Simulation summary

* underdense amorphous InGaZnO4 of density 5.53 g/cm³, O atom (of a hydroxyl; neighbours Zn at 1.99 Å (which has 4 O), Zn at 2.05 Å (4 O), In at 2.50 Å (4 O); H at 0.974 Å; 0.97 Å from the defect) at interstitial H (charge -1; as a hydroxyl; nearest metals Zn at 2.5 Å, Zn at 2.5 Å, In at 2.6 Å, Ga at 2.7 Å and Ga at 2.9 Å): DFT (r2SCAN) (remark: such values missed their lab check; a learned potential made the glass; metals trap two of the electrons, and in HSE06 such forms are almost never as stable as charge +1) quadrupole coupling C_Q of ¹⁷O -5.29 MHz, field-gradient asymmetry η 0.34